1. CHNH* dissociation to CH* + NH* on Al<sub>3</sub>Ti(110)-Al: r²SCAN+rVV10//rev-vdW-DF2 (remark: not checked against measurements) reaction energy (each species adsorbed separately) -1.26 eV
2. reaction MoSCl<sub>3</sub>(g) → MoSCl<sub>2</sub>(g) + Cl(g): B2GP-PLYP-D3(BJ)//ωB97X-D3(BJ) (remark: not checked against measurements; spin-contaminated) bond dissociation energy at 0 K 3.65 eV
3. TiSi2 (Fddd), Rh on Ti's site: PBEsol on r²SCAN geometries (remark: not checked against measurements) solution energy (against bulk Rh and bulk Ti) 0.58 eV
4. an extra Be atom in amorphous SiO2, charge 0, mean over cells: PBEsol on r²SCAN geometries (remark: not checked against measurements; a learned potential made the glass; a lower path may be missing) barrier to migrate 10 Å from its lowest site 3.69 eV
5. hexafluorobutadiene adsorbed on bare α-quartz SiO2(0001), closed by siloxane bridges, coverage 0.70 × 10¹⁴ cm⁻², molecular state: RPBE-D3//r²SCAN+rVV10 (remark: not checked against measurements) adsorption energy (negative if bound) -0.28 eV
6. clean Cu(111) surface, C atom (bonded to 3 H and C) of intact adsorbed BuSH, surface coverage 1.14 nm⁻²: r²SCAN on r²SCAN+rVV10 geometries Bader charge of C (ground state) 0.07 e
7. Ga2O3 (C2/m), cleavage on the (001) plane, β-gallia-type structure, axes b < c < a, β = 104°, cut between atomic planes 0.71 Å apart, with O outermost on both sides: r2SCAN (remark: not checked against measurements; may depend on the slab's thickness) relaxed work of separation (both faces together, in the 1×1 cell) 2.72 J/m²
8. reaction CdCl<sub>2</sub>(g) + e⁻ → CdCl(g) + Cl⁻(g): PBE0-D3(BJ)//ωB97X-D3(BJ) (remark: not checked against measurements) thermochemical threshold energy at 0 K 0.32 eV
9. amorphous Si3N4 with 4.3 NH2 and 4.3 NH per nm², HfCl4 adsorbed on a full inhibitor layer of acetic acid (bound by AcOH + NH2* → C2H3O2* + NH3; 4.3 per nm²), less one molecule per cell,, 1.16 nm² cell: transition-state theory on r²SCAN+rVV10 (remark: not checked against measurements; one patch of a glass that a learned potential made; the slab has a lower form; with estimated vibrations) Arrhenius activation energy of molecular desorption (250 °C) 2.10 eV, log10 of the prefactor of molecular desorption in s⁻¹ (250 °C) 17.1, log10 of the rate constant of molecular desorption in s⁻¹ (150 °C) -7.9, log10 of the rate constant of molecular desorption in s⁻¹ (250 °C) -3.1, log10 of the rate constant of molecular desorption in s⁻¹ (350 °C) 0.1
10. pristine monoclinic ZrO<sub>2</sub>(-111), C atom (bonded to 3 H and Si; one of 3 alike) of intact adsorbed SiMe3Cl, surface coverage 0.75 nm⁻²: r²SCAN ΔSCF on r²SCAN+rVV10 geometries (remark: its lab check passed, but had no case like this; at best metastable, as a reacted form is lower) core-level C 1s binding energy (from the vacuum level of the adsorbate-free surface, calibrated to one measured line) 290.16 eV
11. a 4-atom Sb cluster on Ti(0001), lowest form found, unreacted with the surface: PBEsol (remark: the same calculation in r2SCAN+rVV10 missed its lab check; the program warned about an electronic state; the slab's magnetism may be an artefact) binding energy per atom against isolated adatoms (positive if bound) -0.04 eV, energy to detach one atom as an isolated adatom -0.13 eV, binding energy per atom against free atoms (positive if bound) 4.80 eV, energy to split into adsorbed clusters of 2 and 2 atoms -0.10 eV
12. clean Mo(110) surface, reaction Ru(EtCp)2 → C14H17Ru* + H* (by C-H scission; Ru(EtCp)2 = bis(ethylcyclopentadienyl)ruthenium) at a full inhibitor layer of trimethoxy(propyl)silane (bound by Si(nPr)(OMe)3 → SiC5H13O2* + CH2O* + ½ H2; 2.0 per nm²), less one molecule per cell,, 1.54 nm² surface unit cell: r²SCAN+rVV10 reacting C-H distance at the transition state 1.43 Å, reacting H-Mo distance at the transition state 2.31 Å, reacting C-Mo distance at the transition state 3.46 Å